We ran r²SCAN on Mn2Ge (P-62m) and found that its ρλ figure of merit along the worst transport axis is 28.9 ×10⁻¹⁶ Ω m² and its charge-current spin polarization Pj is 31 %.